DFT results

Calculations on P42/nmc-phase Hf0.25Zr0.75O2 whose cation sites are 12.5% La and whose O sites are 3.12% vacant, the vacancies compensating the dopant (fully relaxed Zr21Hf7La4O62 supercell, one special quasi-random structure) with r2SCAN+rVV10 (remark: the tetragonal cell is distorted, and is tetragonal only on average) yield a Born effective charge Z* of La (average) of 4.23 e, a Born effective charge Z* of Zr (average) of 5.38 e, a Born effective charge Z* of Hf (average) of 5.24 e and a Born effective charge Z* of O (average) of -2.69 e.